HSE06 gives Mg on the Hf site in ferroelectric orthorhombic hafnium dioxide (total magnetization (μB): 1 for q = +1, 0 for q = 0, metastable minimum for q = 0) (remark: the same atoms are lower as another defect; from an extrapolated curve; such barriers missed their lab check, and real ones can be far lower) a classical hole-capture energy barrier from the crossing of the configuration-coordinate curves, initial charge 0 of 0.02 eV and a non-radiative hole-capture barrier by Marcus theory, starting from charge state 0 of 0.03 eV.
r2SCAN on r2SCAN+rVV10 geometries gives a (100)-oriented freestanding β-Ga2O3 (C2/m) film 6 cation layers thick (indexed on a 12.2 × 3.0 × 5.8 Å cell, 2×1 supercell, clean, 1 Al substituting for Ga per 35 Å² cell in the outermost cation layer) (remark: not checked against measurements) a solution energy (taking up corundum and giving off β-Ga2O3) of 0.257 eV per Al and a ΔE_vac(doped) − ΔE_vac(undoped) with ΔE_vac taken as dopant-side face minus far face of -0.05 eV.
rev-vdW-DF2 predicts that the reaction Ir(acac)(CO)2* → Ir(CH3C(O)CC(CH3)O)(CO)2* + H* on Ir(211) precovered with 1.6 acac per nm² (1.82 nm² cell, acac: acetylacetonate) (remark: this method missed its lab check on clean surfaces' barriers; the layer rearranges into a higher form than its reference, and a lower one may exist; the layer has a lower arrangement that the search missed; the search may have missed a lower arrangement of the layer) has an activation energy from the adsorbed reactant of 0.43 eV.
harmonic transition-state theory on rev-vdW-DF2 predicts that the loss of one H atom from adsorbed CH3CH2OH to the Mo(110) surface, leaving CH3CH2O* and H*, at an iodine precoverage of 5.3 atoms per nm² (supercell area of 1.12 nm²) (remark: this method missed its lab check on clean surfaces' barriers; the layer rearranges into a higher form than its reference, and a lower one may exist) has a log₁₀ of the forward rate constant kf (s⁻¹) at 200 °C of 9.5, a log₁₀ of the forward rate constant kf (s⁻¹) at 300 °C of 10.1, a log₁₀ of the forward rate constant kf (s⁻¹) at 400 °C of 10.5 and a log₁₀(k_−1/s⁻¹), reverse step, per site with θ = 1 for each reacting adsorbate, T = 300 °C of 1.8.
r2SCAN gives a Zn atom (bonded to 4 O; 3.24 Å from the defect) at an O vacancy with one H 3.9 Å away (charge -1; as H on metal; the missing O was bonded to 3 Ga; the metals nearest to the vacant site are Ga at 1.3 Å, Ga at 1.5 Å, Zn at 1.8 Å, Zn at 3.2 Å and Zn at 3.3 Å) in amorphous Ga-Zn-O with Ga:Zn = 1:1 (remark: not checked against measurements; a learned potential made the glass; metals trap two of the electrons; without the cell's charged background, about 0.2 eV higher per unit of positive charge; with the core hole its sign may differ) an initial-state Zn 1s core-level shift (CLS) from the mean Zn binding energy in the defect-free film of -0.06 eV and a Zn 1s BE shift (initial state only, same atom, defective minus pristine) of 0.06 eV.
rev-vdW-DF2 predicts that ZrI2 adsorbate on D0₂₃-type ZrAl3(110), Al termination (remark: this method missed its lab check) has an energy of formation from Zr(s), HI(g) and H2(g) of -4.13 eV.
r2SCAN predicts that an O atom (bonded to 1 In and 3 Zn at 1.95 to 2.14 Å) in amorphous indium gallium zinc oxide with an atomic ratio of In:Ga:Zn = 5:1:6 (quenched structure 5, no defects) (remark: such values missed their lab check; a learned potential made the glass) has a ¹⁷O quadrupolar coupling constant C_Q of -1.90 MHz and an asymmetry parameter of the nuclear quadrupole interaction of 0.81.
transition-state theory on r2SCAN+rVV10 with PBEsol's prefactor predicts that an isolated Mn atom adsorbed at the B-type ledge of Pt(111) (triangular microfacet geometry) (remark: this method missed its lab check on barriers; the slab's magnetism may be an artefact; only a scale, as the barrier is under 3 kT) has a terrace diffusion hop rate per path at 400 °C of 1.4e+11 s⁻¹.
r2SCAN gives a T4-type C adatom (directly above a second-layer C) with a dangling bond backed by three Si, near nitrided SiO2 on the polar faces of 4H-SiC (0.5 Å into the amorphous SiO2 from interface 1, the Si face, (0001), of 4H-SiC against nitrided SiO2, total charge +1, reaction: C-H → bare C + H in a nearby bond) (remark: one path at one site in one model; the bonds that change differ from those named; an end point may not be fully relaxed; the path dips below its end; the same calculation in HSE06 missed its lab check) an energy of the final state relative to the neutral passivated site alone and a hole at the valence edge of 4H-SiC of 2.56 eV.
PBEsol predicts that (Al, Nb) co-doped BaZrO3 perovskite (1 Al and 1 Nb on Zr sites per 8 f.u.) (lowest arrangement found, stress-free, space group Pm-3m, pseudocubic axes a ≤ b ≤ c) (remark: the same calculation in r2SCAN+rVV10 missed its lab check; its symmetry isn't settled) has a wavenumber of the soft transverse optical phonon polarised along a of 87 cm-1, a frequency of the soft mode polarized along b of 87 cm-1, a soft-mode frequency along the c axis of 87 cm-1, a relative weight of the soft mode in the phonon part of the permittivity (E ∥ a) of 0.68, a relative contribution of the soft mode to the lattice dielectric constant along b of 0.68 and a relative contribution of the soft mode to the lattice dielectric constant along c of 0.68.
ωB97M-V//r2SCAN+rVV10 predicts that ZrCl4 on the GaAs(100)-(2×2):As-S dimer surface (adsorbed without dissociation, 0.78/nm²) (remark: not checked against measurements) has an adsorbate binding energy Eb (more negative = stronger binding) of -1.08 eV.
ωB97M-V//r2SCAN+rVV10 with a CCSD(T) cluster correction predicts that the reaction N-H* + SbCl3 → N-SbCl2* + HCl (first ligand exchange) on β-Si3N4(0001) surface with 6.0 NH2/nm² and 6.0 NH/nm² (1.50 nm² supercell) (remark: not checked against measurements) has an E_ads before reaction (negative = bound) of -1.29 eV and a net reaction energy including product desorption, from separated reactants to separated products of 0.21 eV.
PBEsol on HSE06 geometries gives the S–S complex (S_O–S_O) in zincite (zinc monoxide) (net charge +1, electron spin 1/2, roughly Cs local symmetry) (remark: this charge is never the stable one) a total oxygen spin population of 0.34 electrons, a total sulfur spin population of 0.48 electrons and a total zinc spin population of 0.18 electrons.
binary-encounter-Bethe (BEB) theory on G0W0 levels//ωB97X-D3(BJ) gives gaseous RhF2 (name: rhodium difluoride) (remark: not checked against measurements) a kiz (Maxwellian, Te = 2 eV) of 9.5e-17 m³/s, a kiz (Maxwellian, Te = 3 eV) of 9.7e-16 m³/s, a kiz (Maxwellian, Te = 5 eV) of 7.5e-15 m³/s and a kiz (Maxwellian, Te = 10 eV) of 4.4e-14 m³/s.
HSE06-D3(BJ)//r2SCAN+rVV10 predicts that the etch step (*O)2SiF2 + HF(g) + NH3(g) → (*O)SiF3 + *OH + NH3(g) (HF breaking the Si-O back bond, with NH3 as the proton's relay; once the site has reacted with 1 HF) on α-cristobalite SiO2(101) with a single-silanol density of 4.9 × 10^14 cm⁻² (1.63 nm² supercell) (remark: not checked against measurements; a proton is already shared or passed in the adsorbed state) has a pre-reaction coadsorption energy of both molecules, negative when bound of -1.60 eV.
harmonic transition-state theory on optB88-vdW//rev-vdW-DF2 predicts that the reaction Sc(MeCp)3* → Sc(MeCp)2* + (MeCp)* on Al/Sc-terminated Al3Sc(111) precovered with 3.4 C2H5 per nm² (supercell area of 2.03 nm²) (remark: the same calculation in rev-vdW-DF2 missed its lab check on clean surfaces' barriers; the barrier may be too high, as the path starts above the reactants' lowest state; only an estimate, as no saddle converged; may be too fast, as any rise to the separated fragments isn't counted) has a log10 of the reactive sticking coefficient at 300 °C, neglecting site blocking by the layer of -9.9.